DFT results

Within Boltzmann equation in r2SCAN+U, CoAgF6 in P-1, no. 2 (temperature: 550) (remark: without scattering by spins) is found to have a κ_l,avg (550 K, phonon BTE, r2SCAN+U) of 2.09 W/m·K, a smallest principal value of the lattice thermal conductivity tensor at 550 K from the Boltzmann transport equation with r²SCAN+U of 0.98 W/m·K and a κ_lat anisotropy ratio (max/min) at 550 K from BTE calculations using r2SCAN with a Hubbard U correction of 3.08.